When a Cl atom (in AlCl2; bonded to Al) of the adsorbed product of the step O-H* + AlCl3 → O-AlCl2* + HCl on amorphous HfO2 bearing 6.7 OH groups per square nanometer (coverage = 0.84/nm2) is calculated with r2SCAN ΔSCF on r2SCAN+rVV10 geometries (remark: its lab check passed, but had no case like this; one small patch, and a learned potential made the glass; the product may have lower forms), the Cl 2p3/2 core ionization energy (relative to the vacuum level of the surface with no adsorbate, calibrated using one experimental peak) is 203.49 eV.

We ran PBEsol ΔSCF on r2SCAN+rVV10 geometries on a Cl atom (bonded to Si of the surface) of reacted MoO2Cl2 (split into ClMoO2 (on Si) and Cl (on Si)) on bare Si(111), with adatoms and rest atoms (2×2) (coverage = 0.65/nm2) (remark: its lab check passed, but had no case like this; the real surface's full reconstruction is left out; other products may be lower; less sure, as electrons probably drifted into a level that the hole pulls down) and found that its Cl 2p3/2 core ionization energy (relative to the vacuum level of the surface with no adsorbate, calibrated using one experimental peak) is 203.82 eV.

We ran HSE06 ΔSCF on r2SCAN+rVV10 geometries on a Cl atom (in Cl3Si; bonded to Si) of the adsorbed product of the step SiCl3* → SiCl2* + Cl* (earlier: Si2Cl6 dissociates at its bond to SiCl3; SiCl3 = trichlorosilyl) on clean α-Al2O3(0001) (coverage = 0.73/nm2) (remark: its lab check passed, but had no case like this; the product may have lower forms) and found that its Cl 2p3/2 core ionization energy (relative to the vacuum level of the surface with no adsorbate, calibrated using one experimental peak) is 204.06 eV.

When a Cl atom (bonded to Ti of the surface; one of 2 alike) of reacted SOCl2 (split into OS (on Ti) and 2 × Cl (on Ti)) on bare TiN(100) surface (coverage = 0.86/nm2) is calculated with r2SCAN ΔSCF on r2SCAN+rVV10 geometries (remark: its lab check passed, but had no case like this; other products may be lower), the BE(Cl 2p3/2) relative to the Fermi edge with single-line experimental calibration is 197.82 eV.